crystal	system	method	remark	stable charge across the gap of Si0.75Ge0.25 [e]
SiO2/Si0.75Ge0.25(001) interface with the Si0.75Ge0.25 strained to Si	Si dangling bond (backed by two Si and one Ge, a model of the Pb1 centre) with Sb in place of the Si near the interface, within Si0.75Ge0.25, 1.0 Å from interface no. 1	HSE06 hybrid DFT	one site in one model; shallow levels aren't counted	0.00